1. SnGe₂SiSe₈ (P4̄, No. 81): r2SCAN calculated widest gap near the Fermi level 2.035 eV, calculated gap between filled and empty levels 2.035 eV
2. Ag2ZnGeS4 (Pmn21): PBE0 calculated widest gap near the Fermi level 2.576 eV, calculated gap between filled and empty levels 2.576 eV; vs experiment: Ag2ZnGeS4 (tetragonal, I-42m): band gap 2.5 eV